Calculated properties

Crystal  Symmetry  System  Functional  Remark  Result
monoclinic hafnium oxide  -  sodium substitutional on hafnium, N↑ − N↓ equivalent to 1 μB at q = 0 and 0 μB at q = -1, higher-lying local minimum at q = 0  r2SCAN  such barriers missed their lab check, and real ones can be far lower  classical electron capture barrier at charge 0 from the configuration coordinate diagram 2.02 eV
rocksalt magnesium oxide  -  gadolinium substitutional on magnesium, +1 charge state, excluding phonon scattering by free carriers  r²SCAN + T-matrix and Boltzmann transport  this method missed its lab check on dopants that give free carriers; the defect's scattering is probably a little low  defect concentration for a 10% reduction in lattice thermal conductivity at 300 K 1.6e+19 per cm³; defect concentration for a 50% reduction in lattice thermal conductivity at 300 K 2.4e+20 per cm³
SiBr2I2(ads) on NbSi2(10-12) with Si termination  -  -  optB88-vdW//rev-vdW-DF2  the same calculation in rev-vdW-DF2 missed its lab check on binding energies  adsorption Gibbs free energy ΔG_ads(T, p) at T = 200 °C and p = 10 Pa, harmonic approximation 0.53 eV; adsorption Gibbs free energy ΔG_ads(T, p) at T = 300 °C and p = 10 Pa, harmonic approximation 0.80 eV; adsorption Gibbs free energy ΔG_ads(T, p) at T = 400 °C and p = 10 Pa, harmonic approximation 1.06 eV
gas-phase abstraction Ni(EtCp)2 + H → Ni(cyclo[C(CHCH3)CHCHCHCH])(EtCp) + H2  -  -  transition-state theory with Eckart tunneling on ωB97M-V//ωB97X-D3(BJ)  not checked against measurements  log10 of the ratio of reaction rate to collision rate at 100 °C in the high-pressure limit -11.2; log10 of the ratio of reaction rate to collision rate at 200 °C in the high-pressure limit -9.5; log10 of the ratio of reaction rate to collision rate at 300 °C in the high-pressure limit -8.4; log10 of the ratio of reaction rate to collision rate at 400 °C in the high-pressure limit -7.5
La2Zn3Ge6  Cmcm  r2SCAN structure, axes c < a < b  PBEsol + Boltzmann transport with a constant mean free path  the same calculation in r2SCAN missed its lab check; so anisotropic that a polycrystal's value can lie far from the mean  ordinary low-field Hall coefficient RH for B ∥ a at 295 K (negative for electrons) -12.1 ×10⁻¹⁰ m³/C; ordinary RH at 295 K (H ∥ b, low-field limit, negative if electron-like) 6.65 ×10⁻¹⁰ m³/C; RH (ordinary, B → 0, B ∥ c, T = 295 K, negative if electron-like) -25.2 ×10⁻¹⁰ m³/C; direction-averaged initial slope dρ_H/dB of the ordinary Hall resistivity at 295 K (negative if electron-like) -10.2 ×10⁻¹⁰ m³/C
a-Si3N4 surface bearing 4.3 NH2 groups and 4.3 NH groups per nm²  -  reaction [C2H3O2]* + Hf(MeCp)2Me2 → Me* + [C2H3O2]Hf(MeCp)2Me (Hf(MeCp)2Me2 = dimethylbis(methylcyclopentadienyl)hafnium) at a full inhibitor layer of acetic acid (bound by AcOH + NH2* → C2H3O2* + NH3; 4.3 per nm²), supercell area 1.16 nm², p_gas = 10 Pa  transition-state theory on r²SCAN+rVV10  not checked against measurements; an unconfirmed saddle; its edge-sharing tetrahedra may be unusually reactive; one patch of a glass that a learned potential made; the slab has a lower form; with estimated vibrations  log10 of the net rate per site in s⁻¹ at 150 °C, ignoring competing reactions -22.6; log10 of the net rate per site in s⁻¹ at 250 °C, ignoring competing reactions -18.9; log10 of the net rate per site in s⁻¹ at 350 °C, ignoring competing reactions -16.4
the gas-phase ion-pair formation e⁻ + SiHF2Cl → SiHF2⁺ + Cl⁻ + e⁻  -  -  CCSD(T)//ωB97X-D3(BJ)  not checked against measurements  thermodynamic energy threshold E_thr at 0 K 9.84 eV
zinc-blende InP  F-43m  interstitial In, charge +2, spin 1/2, about Td symmetry, nucleus: P with 5 In at 2.62 to 2.69 Å, 2.62 Å from the atom with the most spin, mean of 4 alike  HSE06  the isotropic part lacks core polarization  isotropic component of the phosphorus-31 hyperfine tensor 169 MHz; ³¹P anisotropic hyperfine coupling constant b (A∥ = a + 2b) 9.63 MHz
H3O⁺-mediated Si–O bond hydrolysis in Si(OH)3–OSi(OH)3 (SiO2 cluster model) in aqueous solution  -  with 2 extra explicit water molecules and 1 M etchant, via an associative route  PBE0-D3(BJ)/SMD//B3LYP-D4  this method missed its lab check; probably too high, as the hydronium must stay beside the bond  activation free energy at 25 °C (largest rise from the reactants or any earlier minimum) 85.4 kJ/mol; common logarithm of the transition-state theory (TST) rate per bond per second in 1 molar etchant at 25 °C -2.2
amorphous oxide of In and Ga in the atomic ratio 2:1  -  In atom (bonded to 4 O and 1 H; to 5 O without the defect; 1.92 Å from the defect) at interstitial H (charge -1; as H on metal; nearest metals In at 1.9 Å, In at 1.9 Å, In at 2.8 Å, In at 3.0 Å and In at 3.3 Å)  HSE06 on r²SCAN geometries  such values missed their lab check, which had only other elements; a learned potential made the glass; usually not the lowest form at this charge; includes a lasting rearrangement of the glass  ¹¹⁵In NMR quadrupolar coupling parameter C_Q -152 MHz
amorphous In-Ga oxide (In:Ga = 1:5)  -  O atom (bonded to 2 In and 1 Ga; 3.58 Å from the defect) at an O vacancy holding one H (charge +1; as H on metal; the missing O was bonded to 1 In and 3 Ga; nearest metals Ga at 2.0 Å, In at 2.3 Å, Ga at 2.4 Å, Ga at 2.9 Å and In at 3.6 Å)  HSE06 on r²SCAN geometries  such values missed their lab check; a learned potential made the glass  oxygen-17 quadrupolar coupling C_Q 5.66 MHz
cassiterite (tin dioxide)  -  niobium substitutional on tin, direction-averaged, q = +1, n_def = 1e20 cm⁻³, carrier-phonon scattering not included  PBEsol (partly with r²SCAN force constants) + T-matrix and Boltzmann transport  the same calculation in r2SCAN missed its lab check on dopants that give free carriers; the change in the bonds probably reaches beyond the atoms calculated  phonon thermal conductivity at 300 K with the defect's mass mismatch but unchanged force constants 37.6 W m⁻¹ K⁻¹